First-principles data

Calculations on fluorine interfacial diffusion at the coincidence-lattice interface of Rh(111) against Al-terminated Al<sub>2</sub>O<sub>3</sub>(0001) in its α phase (surface cell ratio 3:1, misorientation 30°, ε1 = -2.2% and ε2 = -2.2% in Al<sub>2</sub>O<sub>3</sub>) with r2SCAN (remark: this method missed its lab check; an idealized interface; some host atoms leave their sites in the lowest form; the cell's two interfaces act on each other across the thin layer) yield an energy of the interstitial F above the most stable state of F there of 1.78 eV.

With r2SCAN, we obtain for F diffusion along the coincidence interface of Rh(111) with bcc Ta(110) (domain matching at 6:5 surface unit cells, 19.5° twist, Ta carrying strains of -0.4% and -2.4%) (remark: this method missed its lab check; an idealized interface; the defect probably lies lower away from the interface) an energy of the interstitial F above the most stable state of F there of 0.58 eV.